DFT results

lead tin selenide Pb₅SnSe₆ [C2/m, no. 12] | r2SCAN with spin–orbit coupling | electronic band gap at the r2SCAN+SOC level: 0.08 eV
K4ZnCl6 [R-3c] | r2SCAN with spin–orbit coupling | electronic band gap at the r2SCAN+SOC level: 4.95 eV
calcium cadmium tin fluoride CaCdSnF₆ [P312, no. 149] | r2SCAN with spin–orbit coupling | electronic band gap at the r2SCAN+SOC level: 3.49 eV
Bi₆O₅F₈ [P1, no. 1] | r2SCAN with spin–orbit coupling | electronic band gap at the r2SCAN+SOC level: 2.90 eV
molybdenum bromide MoBr₆ [R3̄, no. 148] | r2SCAN with spin–orbit coupling | electronic band gap at the r2SCAN+SOC level: 0.25 eV
yttrium bismuth mercury oxide YBiHgO₄ [C2/m, no. 12] | r2SCAN with spin–orbit coupling | electronic band gap at the r2SCAN+SOC level: 2.18 eV
rubidium potassium chloride Rb₅KCl₆ [C2/m, no. 12] | r2SCAN with spin–orbit coupling | electronic band gap at the r2SCAN+SOC level: 5.64 eV
ordered Li₂Se₀.₅S₀.₅ [I4₁/amd, no. 141] | r2SCAN with spin–orbit coupling | electronic band gap at the r2SCAN+SOC level: 3.55 eV
hexagonal LiZnSb [P6₃mc, no. 186] | r2SCAN with spin–orbit coupling | electronic band gap at the r2SCAN+SOC level: 0.62 eV
Mg2GeO4 [Pnma] | r2SCAN with spin–orbit coupling | electronic band gap at the r2SCAN+SOC level: 4.36 eV; vs expt.: Mg2GeO4 (spinel, Fd-3m): optical gap = 5.1 eV (film, spectroscopic ellipsometry)
CsPaH₂Cl₈ [P1̄, no. 2] | r2SCAN with spin–orbit coupling | electronic band gap at the r2SCAN+SOC level: 2.78 eV
sodium strontium thorium sulfide Na₂SrThS₄ [P2/m, no. 10] | r2SCAN with spin–orbit coupling | electronic band gap at the r2SCAN+SOC level: 2.74 eV
barium lanthanum copper sulfide BaLaCuS₃ [Pnma, no. 62] | r2SCAN with spin–orbit coupling | electronic band gap at the r2SCAN+SOC level: 1.58 eV
Ba5GeBi2 [Pnma] | r2SCAN with spin–orbit coupling | electronic band gap at the r2SCAN+SOC level: 0.50 eV
actinium tin oxide Ac₂Sn₂O₇ [Fd3̄m, no. 227] | r2SCAN with spin–orbit coupling | electronic band gap at the r2SCAN+SOC level: 2.92 eV
aluminum antimonide AlSb [P4₂/mnm, no. 136] | r2SCAN with spin–orbit coupling | electronic band gap at the r2SCAN+SOC level: 0.91 eV; vs expt.: AlSb (phase not stated): band gap = 1.6 eV (indirect, conduction minimum at X)